YPd₂Al₂ [P4/nmm] by r²SCAN -> free-carrier plasma frequency 5.17 eV, √⟨v_F²⟩ 5.45 ×10⁵ m/s, λ × ρ0 10.7 ×10⁻¹⁶ Ω m², ωp,min 4.06 eV, maximum plasma energy ħω_p 5.64 eV, product of bulk resistivity and mean free path (ρ0λ) along the optimal axis 8.83 ×10⁻¹⁶ Ω m²
ScMg₅Ga₆ [Immm] by r²SCAN -> volume 18.3 Å³ per atom
Bi2AsSe [R-3m] by r2SCAN+rVV10 -> interband part of Im ε(ω) at a photon energy of 0.5 eV 110, interband part of Im ε(ω) at a photon energy of 0.75 eV 32, interband part of Im ε(ω) at a photon energy of 1 eV 21, interband part of Im ε(ω) at a photon energy of 1.25 eV 41, interband part of Im ε(ω) at a photon energy of 1.5 eV 71, interband part of Im ε(ω) at a photon energy of 2 eV 34
Ba₅Y₈Ni₄O₂₁ [I4/m] by r2SCAN+U -> G 68.3 GPa, Young's modulus E 175 GPa, Poisson's ratio 0.28, theoretical density 6.11 g/cm3, modulus of hydrostatic compression 133 GPa, A^U 0.31
Y2Pd4InGa3 [P-4m2] by r²SCAN -> interband part of Im ε(ω) at a photon energy of 0.5 eV 90, interband part of Im ε(ω) at a photon energy of 0.75 eV 47, interband part of Im ε(ω) at a photon energy of 1 eV 31, interband part of Im ε(ω) at a photon energy of 1.25 eV 28, interband part of Im ε(ω) at a photon energy of 1.5 eV 16, interband part of Im ε(ω) at a photon energy of 2 eV 9.1
Cs₂Y₂NpSe₆ [C2/m] by r2SCAN+rVV10 -> distance between the nearest neptunium and selenium atoms 2.83 Å, distance between the nearest yttrium and selenium atoms 2.87 Å, distance between the nearest cesium and selenium atoms 3.59 Å
Na3PtGa3O8 [R-3m] by r²SCAN -> theoretical Eg^dir (with SOC) 3.01 eV
Ti₄AlCO₂ [P6₃/mmc] by r²SCAN -> energy width ΔE of the hyperbolic window 0.00 eV, absorptive part ε2 of the interband dielectric function averaged from 800 to 2500 nm 36
MgCu2Zn [P4/mmm] by r²SCAN -> distance between the nearest copper and zinc atoms 2.52 Å, distance between the nearest magnesium and copper atoms 2.71 Å
Hf₂TiBi₂ [Cmc2₁] by r²SCAN -> theoretical Eg^SOC 0.00 eV
PbVI₄ [C2/m] by r2SCAN+U+rVV10 -> effective mass of electrons 1.60 m_e
Ba2TaMoN5 [Cmc21] by r²SCAN -> distance between the nearest molybdenum and nitrogen atoms 1.76 Å, distance between the nearest tantalum and nitrogen atoms 1.83 Å, distance between the nearest barium and nitrogen atoms 2.72 Å
MgFeRhO₄ [P4₁22] by r2SCAN+U -> theoretical lowest direct bandgap 1.34 eV
Ba₂ZnSn₂ [C2/m] by r²SCAN -> interband part of Im ε(ω) at a photon energy of 3 eV 12, interband part of Im ε(ω) at a photon energy of 5 eV 5.9
Rb₃Pb₂PaS₆ [C2/m] by HSE -> theoretical lowest direct bandgap 2.79 eV, theoretical Eg^SOC 2.57 eV, theoretical Eg^dir (with SOC) 2.65 eV
C₆H₁₀F₆N₂Si [P2/c] by r2SCAN+rVV10 shifted to the HSE06 gap -> refractive index along the a axis at 589 nm 1.45, refractive index at 589 nm normal to the ab plane 1.68, refractive index at 589 nm for light polarized along b 1.68
CsAg₃SeS [P3m1] by r2SCAN+rVV10 shifted to the HSE06 gap -> E_onset (direct absorption, α = 1/μm) 3.15 eV, theoretical E_onset − Eg 0.42 eV, E_onset (direct absorption, α = 10/μm) 3.44 eV, direct absorption coefficient at 589 nm 0.00 per μm, limiting efficiency of a 0.5-micrometre-thick solar cell based on the direct absorption spectrum 2.6 %
In₇GaSn₄ [C2/m] by r²SCAN -> 4p orbital population per Ga atom (occupied states) 2.0, occupied Ga 4p band center relative to the Fermi level -3.15 eV, 5s orbital population per Sn atom (occupied states) 1.5, occupied Sn 5s band center relative to the Fermi level -6.72 eV, 5p orbital population per Sn atom (occupied states) 2.4, occupied Sn 5p band center relative to the Fermi level -2.75 eV
La₈RhIn₂ [C2/m] by r²SCAN -> L* (CIELAB colour) 82, CIE a* 0.00, b* (CIELAB color) 0.00, metric chroma C*ab 0.00
hydrogen silsesquioxane (H₂Si₂O₃) [R-3] by r2SCAN+rVV10 -> B/G ratio 1.74, P-wave velocity VP 3.38 km/s, speed of sound (transverse waves) 1.93 km/s, vm 2.15 km/s, Debye temperature θD 278 K, minimal lattice thermal conductivity (k_min) 0.77 W m⁻¹ K⁻¹
Sc₄ZnC₂S [P-6m2] by r²SCAN -> total magnetic moment per atom 0.00 μ_B/atom
RbCo(SO₄)₂ [C2/m] by r2SCAN+U -> volume 14.2 Å³ per atom
GeSiAsP [P3m1] by r2SCAN+rVV10 -> electric field gradient Vzz at As -7.55 ×10²¹ V/m², As-site field-gradient asymmetry parameter 0.00, As quadrupolar coupling constant CQ (absolute value) 56.8 MHz, position of the highest-frequency peak in the arsenic NQR spectrum 28.4 MHz, electric field gradient Vzz at P -6.70 ×10²¹ V/m², P-site field-gradient asymmetry parameter 0.00
HfFe₆Zn₆ [Immm] by r²SCAN -> absolute local spin moment on Hf including SOC 0.49 Bohr magnetons, total ms (with SOC) 13.11 μB per formula unit